Formula; Space group; System; Functional; Remark; Result
hexagonal WZrGe2; P-6m2, No. 187; lattice fixed to that of WTiGe2; PBEsol; doubtful; DOS near E_F (about ±0.2 eV) 0.503 states/eV per atom
orthorhombic Cs2TeS2; Cmc21, No. 36; -; HSE06; -; hole eff. mass (directional harmonic avg.) 3.810 m0
trigonal CdPbTeO6; P312, No. 149; -; r2SCAN; -; electron band mass 0.22 m0
orthorhombic VOBr; Pmmn, No. 59; -; HISS; -; net spin moment 0.67 μ_B/atom